Calculated properties

| compound | space group | case | theory | remark | result | experiment |
|---|---|---|---|---|---|---|
| LaNi4Cu | P-6m2 | +1.5% uniaxial strain along [0001] | SCAN | doubtful | magnetization M 0.2 μB per atom | - |
| Mg2SnSiO6 | R3 | +3% biaxial strain in the (0001) plane | PBEsol+D3(BJ) | doubtful | harmonic average of the effective mass of holes over crystal directions 2.418 m_e | - |
| ZnPdTi2 | P4/mmm | - | PBEsol | - | lattice parameter along the a axis 3.189 Å; c-axis length 5.945 Å; volumetric mass density 7.349 g/cc; ⟨d_NN⟩ 2.696 Å; min. Zn–1NN distance 2.691 Å; maximum distance from Zn to its first-shell neighbors 3.189 Å | - |
| Mo6SbS8 | R-3 | +3% biaxial strain in the (0001) plane | LDA | - | volume per atom 18 Å^3/atom | - |
| tin dioxide | Fd-3m | - | GW (G0W0 from PBE) | - | computed energy band gap 3.9 eV | SnO2 (tetragonal, P42/mnm): band gap 3.6 eV |
| Zr2AlKO6 | Amm2 | initial space group Cm | r2SCAN | - | volume per atom 18 Å^3/atom | - |
| AlGa3As4 | Cm | Cm ordered phase, 46% dissimilar pairs | GFN1-xTB (tight binding) | - | energy difference ΔE with respect to the Pm ordered configuration -1.472 meV per atom | - |
| Pb4AgO4Cl | P4/n | -1.5% biaxial strain parallel to (001) | LDA | - | computed energy band gap 2.1 eV | - |
| rubidium bromide | Fm-3m | using the RbI cell parameters | HSE06@PBE | - | computed direct gap E_g,dir 4.938 eV | unstrained RbBr (NaCl structure, Fm-3m): band gap 7.2 eV |
| SnPbGe2 | P-4m2 | -3% uniaxial strain along [001] | PBE | doubtful: it includes the strain energy of another functional's geometry | strain energy E_s 8.373 meV per atom | - |
| ReVS4 | - | isolated sheet, uniaxial ε = +1.5% along the shortest lattice translation | optB88-vdW | - | electron affinity χ 4.7 eV | - |
| Al2GaScO6 | R32 | R32 ordered phase, 75% dissimilar pairs | HSE03 | - | computed energy band gap 6.3 eV | - |
| delta-tantalum nitride | Fm-3m | - | PBEsol | - | volumetric mass density 15.43 g/cc; ⟨d_NN⟩ 2.189 Å; lattice parameter along the a axis 4.379 Å; d_min(Ta–any atom) 2.189 Å | density 15.6 g/cm³ (δ, fcc), a = 4.336 Å (δ, fcc) |
| CsLaMoO5 | P4/nmm | at 9 GPa | PBE | doubtful | harmonic average of the effective mass of holes over crystal directions 2.671 m_e | - |
| WC-type molybdenum mononitride | P-6m2 | -1% biaxial strain parallel to (10-10) | PBEsol | without LO-TO splitting | maximum zone-center phonon frequency (no LO-TO splitting) 528 1/cm | - |
| HfTaCN | Pmn21 | - | PBEsol | - | average DOS within approximately ±0.4 eV of the Fermi level 0.573 states/eV per atom; energy measured from that of the P3m1 ordering with an unlike-pair fraction of 25% -8.122 meV per atom | - |